## Nb6PtAg (space group Pm-3)
BEEF-vdW results
density of states within about 0.4 eV of the Fermi level: 1.099 states/eV per atom

## Ag1 In1 Zn1 (space group #156), neutral indium-on-zinc antisite defect (In_Zn), supercell of 27 atoms
PBEsol results
density of states within about 0.4 eV of the Fermi level: 0.328 states/eV per atom